{"compound": "an extra Be atom in amorphous SiO2", "system": "charge +2, Fermi level at mid-gap, mean over cells' lowest sites", "method": "HSE06 on r2SCAN geometries", "remark": "not checked against measurements; a learned potential made the glass", "solution energy relative to a free beryllium atom [eV]": -3.12}
{"compound": "clean Si(001)-2×1", "system": "reaction SnCl2(g) → SnCl2* (addition to dangling bonds; the Sn atom bridges the two sites) at neighbouring atoms of two dimers in one row (bare Ge and bare Ge), 2.36 nm² cell", "method": "HSE06-D3(BJ)//r2SCAN+rVV10", "remark": "not checked against measurements; one of the step's bonds has already formed", "E_ads before reaction (negative = bound) [eV]": -2.57}